Computed values

Calculations on the W2MoSi6(001) surface [#71] (9.7 Å thick) with DFT (PBE) yield a work function of 4.9 eV.